low quartz (silica), pair made of a B substitutional on Si and a B substitutional on Si, charge -1, spin 1/2, about C1 symmetry, nucleus: O with 1 B at 1.43 Å and 1 Si at 1.59 Å, 2.39 Å from the atom with the most spin by hybrid DFT (HSE06) => isotropic ¹⁷O hyperfine coupling a -5.86 MHz, axial ¹⁷O hyperfine coupling b (A∥ = a + 2b) -10.4 MHz, quadrupole coupling eQVzz/h of ¹⁷O -6.47 MHz, field-gradient asymmetry η 0.39, net spin on the atom (in its Voronoi cell) 0.056 electrons, net s spin on the atom (in its PAW sphere) 0.001 electrons
monoclinic hafnia in P21/c, pair made of a La substitutional on Hf and an O-site vacancy, charge 0, spin 1/2, on the O site with 3 Hf at a mean 2.08 Å, about C1 symmetry, nucleus: O with 4 Hf at 2.12 to 2.29 Å, 2.12 Å from the atom with the most spin by hybrid DFT (HSE06) => isotropic ¹⁷O hyperfine coupling a -18.8 MHz, axial ¹⁷O hyperfine coupling b (A∥ = a + 2b) -1.96 MHz, quadrupole coupling eQVzz/h of ¹⁷O -1.01 MHz, field-gradient asymmetry η 0.38, net spin on the atom (in its Voronoi cell) 0.015 electrons, net s spin on the atom (in its PAW sphere) 0.002 electrons
alpha-aluminum oxide in R-3c, Zr substitutional on Al, charge 0, spin 1/2, about C1 symmetry, nucleus: O with 3 Al at 1.80 to 1.95 Å and 1 Zr at 2.07 Å, 2.07 Å from the atom with the most spin by hybrid DFT (HSE06) => isotropic ¹⁷O hyperfine coupling a -0.95 MHz, axial ¹⁷O hyperfine coupling b (A∥ = a + 2b) -6.32 MHz, quadrupole coupling eQVzz/h of ¹⁷O 2.30 MHz, field-gradient asymmetry η 0.32, net spin on the atom (in its Voronoi cell) 0.067 electrons, net p spin on the atom (in its PAW sphere) 0.016 electrons
monoclinic IGZO (InGaZnO4) in P2/m, pair made of a Zn antisite on the Ga site and the H interstitial, Ga and Zn ordered in rows, charge +1, spin 1/2, about C1 symmetry, nucleus: O with 1 Ga at 1.94 Å and 2 Zn at 2.05 to 2.06 Å, with the most spin by hybrid DFT (HSE06) => isotropic ¹⁷O hyperfine coupling a -51.8 MHz, axial ¹⁷O hyperfine coupling b (A∥ = a + 2b) -114 MHz, quadrupole coupling eQVzz/h of ¹⁷O -11.4 MHz, field-gradient asymmetry η 0.26, net spin on the atom (in its Voronoi cell) 0.742 electrons, net s spin on the atom (in its PAW sphere) 0.012 electrons
monoclinic zirconium dioxide, La substitutional on Zr, charge +2, spin 3/2, about C1 symmetry, nucleus: O with 3 Zr at 2.09 to 2.27 Å and 1 O at 2.31 Å, 5.33 Å from the atom with the most spin by r²SCAN on HSE06 geometries (remark: a lower, rearranged state exists; in a test radical the isotropic part was over 25% off the all-electron value) => isotropic ¹⁷O hyperfine coupling a -23.4 MHz, axial ¹⁷O hyperfine coupling b (A∥ = a + 2b) -21.4 MHz